Within PET-MAD-S 1.6 (machine-learned potential), the (11-20) surface of ilmenite-type ZnSiO3 in R-3 (7.1 Å film) is found to have a surface energy of 1.29 J m⁻². a CuPt-ordered Ga2PAs(11-20) slab (5.9 Å film) was studied in DFT-r2SCAN, where its surface energy equals 0.85 J m⁻².